crystal; symmetry; case; method; remark; result
diamond cubic Si; Fd-3m; Mo migration by the interstitial mechanism, path: the lowest for long-range travel, charge 0; r²SCAN; "a change of spin could lower the barrier; this method missed its lab check"; "volume of migration, defined as +∂E_m/∂p 15.1 Å³; biaxial strain sensitivity of the activation energy for migration, (001) plane, tension positive, signed minimum over orientations -126 meV/%; rate of change of the diffusion barrier with equibiaxial tensile strain in the (001) plane, highest value over orientations -95 meV/%; smallest signed change in migration barrier per unit tensile strain over all orientations, uniaxial stress along [110] -70 meV/%; maximum strain derivative of the migration barrier over orientations, uniaxial stress along [110] (tensile strain positive) -19 meV/%"
hcp Ru; P63/mmc; Mg migration by the vacancy mechanism, path: the lowest for long-range travel, on Ru's site, paired with a vacancy of Ru; RPBE; "a rival form or path lies close; the same calculation in PBEsol missed its lab check"; "volume of migration, defined as +∂E_m/∂p 1.8 Å³; slope of migration energy vs. tensile biaxial strain in the (001) plane -61 meV/%; smallest signed change in migration barrier per unit tensile strain over all orientations, uniaxial stress along [100] -49 meV/%; maximum strain derivative of the migration barrier over orientations, uniaxial stress along [100] (tensile strain positive) 30 meV/%"
Ge (germanium); -; Ag_i migration, path: the lowest for long-range travel, charge +1; HSE06; the same calculation in r2SCAN missed its lab check; "volume of migration, defined as +∂E_m/∂p 3.4 Å³; slope of migration energy vs. tensile biaxial strain in the (001) plane -20 meV/%; smallest signed change in migration barrier per unit tensile strain over all orientations, uniaxial stress along [110] -25 meV/%; maximum strain derivative of the migration barrier over orientations, uniaxial stress along [110] (tensile strain positive) 6 meV/%"
HfO2; Pca21; In migration by the interstitial mechanism, path: the lowest for long-range travel along one line, charge +1; HSE06; "a rival form or path lies close; not checked against measurements"; "volume of migration, defined as +∂E_m/∂p 5.1 Å³; slope of migration energy vs. tensile biaxial strain in the (001) plane -207 meV/%; slope of the hopping barrier versus tensile strain for uniaxial loading along [100] -168 meV/%"
ordered Hf0.5Zr0.5O2; No. 7; Co_i migration, an ordered alloy, path: the lowest for long-range travel along one line, charge 0; PBEsol; "a rival form or path lies close; not checked against measurements"; volume of migration, defined as +∂E_m/∂p 4.7 Å³
Nb; Im-3m; Cu migration by the vacancy mechanism, path: the lowest for long-range travel, on Nb's site, paired with a vacancy of Nb; r²SCAN; "an unconfirmed saddle; the same calculation in PBEsol missed its lab check"; "volume of migration, defined as +∂E_m/∂p 2.1 Å³; biaxial strain sensitivity of the activation energy for migration, (110) plane, tension positive, signed minimum over orientations -75 meV/%; rate of change of the diffusion barrier with equibiaxial tensile strain in the (110) plane, highest value over orientations 54 meV/%; slope of the hopping barrier versus tensile strain for uniaxial loading along [100] -7 meV/%"
Cu (copper); -; He_i migration, path: the lowest for long-range travel; PBEsol; this method missed its lab check; "volume of migration, defined as +∂E_m/∂p -0.2 Å³; biaxial strain sensitivity of the activation energy for migration, (111) plane, tension positive, signed minimum over orientations -30 meV/%; rate of change of the diffusion barrier with equibiaxial tensile strain in the (111) plane, highest value over orientations 13 meV/%; slope of the hopping barrier versus tensile strain for uniaxial loading along [100] 0 meV/%"
Ta; Im-3m; Cu migration by the vacancy mechanism, path: the lowest for long-range travel, on Ta's site, paired with a vacancy of Ta; r²SCAN; the same calculation in PBEsol missed its lab check; "volume of migration, defined as +∂E_m/∂p 2.3 Å³; slope of migration energy vs. tensile biaxial strain in the (110) plane -28 meV/%; slope of the hopping barrier versus tensile strain for uniaxial loading along [100] -7 meV/%"
4H-carborundum; No. 186; N_i migration, path: the lowest for long-range travel within one plane, charge 0; r²SCAN; "a rival form or path lies close; not checked against measurements"; volume of migration, defined as +∂E_m/∂p -0.9 Å³
GaN (gallium mononitride); -; Fe–vacancy pair moving on the Ga sublattice, path: the lowest for long-range travel within one plane, charge -3; PBEsol; "a rival form or path lies close; not checked against measurements"; volume of migration, defined as +∂E_m/∂p -2.8 Å³
alpha-titanium; -; Si–vacancy pair moving on the Ti sublattice, path: the lowest for long-range travel within one plane; PBEsol; "a rival form or path lies close; this method missed its lab check"; "volume of migration, defined as +∂E_m/∂p 3.1 Å³; slope of migration energy vs. tensile biaxial strain in the (001) plane -81 meV/%; smallest signed change in migration barrier per unit tensile strain over all orientations, uniaxial stress along [100] -61 meV/%; maximum strain derivative of the migration barrier over orientations, uniaxial stress along [100] (tensile strain positive) 54 meV/%"
C; Fd-3m; Pd migration by the interstitial mechanism, path: the lowest for long-range travel, charge 0; PBEsol; the same calculation in r2SCAN missed its lab check; "volume of migration, defined as +∂E_m/∂p 0.2 Å³; biaxial strain sensitivity of the activation energy for migration, (001) plane, tension positive, signed minimum over orientations -32 meV/%; rate of change of the diffusion barrier with equibiaxial tensile strain in the (001) plane, highest value over orientations 9 meV/%; smallest signed change in migration barrier per unit tensile strain over all orientations, uniaxial stress along [110] -350 meV/%; maximum strain derivative of the migration barrier over orientations, uniaxial stress along [110] (tensile strain positive) 348 meV/%"
cubic Sc2O3; Ia-3; Cl migration by the vacancy mechanism, path: the lowest for long-range travel, on O's site, paired with a vacancy of O, charge +3; PBEsol; "a rival form or path lies close; not checked against measurements"; "volume of migration, defined as +∂E_m/∂p 3.5 Å³; biaxial strain sensitivity of the activation energy for migration, (001) plane, tension positive, signed minimum over orientations -171 meV/%; rate of change of the diffusion barrier with equibiaxial tensile strain in the (001) plane, highest value over orientations 44 meV/%; smallest signed change in migration barrier per unit tensile strain over all orientations, uniaxial stress along [110] -164 meV/%; maximum strain derivative of the migration barrier over orientations, uniaxial stress along [110] (tensile strain positive) 34 meV/%"
HfSiO4; I41/amd; Sn migration by the interstitial mechanism, path: the lowest for long-range travel along one line, charge +4; HSE06; "a rival form or path lies close; not checked against measurements"; "volume of migration, defined as +∂E_m/∂p 1.2 Å³; slope of migration energy vs. tensile biaxial strain in the (001) plane -187 meV/%; smallest signed change in migration barrier per unit tensile strain over all orientations, uniaxial stress along [100] -157 meV/%; maximum strain derivative of the migration barrier over orientations, uniaxial stress along [100] (tensile strain positive) -21 meV/%"
rocksalt tantalum(IV) carbide; -; B_i migration, path: the lowest for long-range travel; RPBE; "a rival form or path lies close; not checked against measurements"; "volume of migration, defined as +∂E_m/∂p 2.9 Å³; biaxial strain sensitivity of the activation energy for migration, (001) plane, tension positive, signed minimum over orientations -224 meV/%; rate of change of the diffusion barrier with equibiaxial tensile strain in the (001) plane, highest value over orientations -24 meV/%; smallest signed change in migration barrier per unit tensile strain over all orientations, uniaxial stress along [100] -95 meV/%; maximum strain derivative of the migration barrier over orientations, uniaxial stress along [100] (tensile strain positive) 75 meV/%"
alpha-quartz germanium(IV) oxide; -; Cl–vacancy pair moving on the O sublattice, path: the lowest for long-range travel along one line, charge +1; HSE06; "a rival form or path lies close; not checked against measurements"; "volume of migration, defined as +∂E_m/∂p -2.8 Å³; slope of migration energy vs. tensile biaxial strain in the (001) plane -18 meV/%; smallest signed change in migration barrier per unit tensile strain over all orientations, uniaxial stress along [100] -10 meV/%; maximum strain derivative of the migration barrier over orientations, uniaxial stress along [100] (tensile strain positive) 0 meV/%"
Al (aluminium); -; Ag–vacancy pair moving on the Al sublattice, path: the lowest for long-range travel; PBEsol; this method missed its lab check; "volume of migration, defined as +∂E_m/∂p 3.4 Å³; biaxial strain sensitivity of the activation energy for migration, (111) plane, tension positive, signed minimum over orientations -26 meV/%; rate of change of the diffusion barrier with equibiaxial tensile strain in the (111) plane, highest value over orientations -8 meV/%; smallest signed change in migration barrier per unit tensile strain over all orientations, uniaxial stress along [100] -44 meV/%; maximum strain derivative of the migration barrier over orientations, uniaxial stress along [100] (tensile strain positive) 14 meV/%"